Simulation summary

With r2SCAN+U, we obtain for a random alloy of Ni0.938Zn0.062O (space group Fm-3m) a net spin moment of 0.00 μB/atom.
With r2SCAN+U, we obtain for a random alloy of CaCr1.5Al0.5O4 (space group Pnma) a net spin moment of 0.00 μB/atom.
With r²SCAN, we obtain for a randomly mixed alloy of Ni₀.₀₆₂Mg₀.₉₃₈S (space group Fm3̄m, no. 225) a net spin moment of 0.00 μB/atom.
Calculations on a randomly mixed alloy of Fe₀.₅Ga₀.₅N (space group F4̄3m, no. 216) with r²SCAN yield a net spin moment of 0.00 μB/atom.
With r²SCAN, we obtain for a randomly mixed alloy of Bi₁.₂₅Gd₀.₇₅Sn₂O₇ (space group Fd3̄m, no. 227) (remark: The cell didn't keep the structure that is given, since the atoms of one kind of site moved 0.25 Å together, so its values are those of a distorted form) a net spin moment of 0.00 μB/atom.
Calculations on a random alloy of Lu2Ru0.5Sn1.5O7 (space group Fd-3m) with r²SCAN yield a net spin moment of 0.00 μB/atom.
Calculations on a randomly mixed alloy of Cu₀.₇₅Ni₀.₂₅WO₄ (space group P2/c, no. 13) with r2SCAN+U (remark: The cell didn't keep the structure that is given, since it was strained by 5%, so its values are those of a distorted form) yield a net spin moment of 0.00 μB/atom and a volume above Vegard's law of -0.5 %.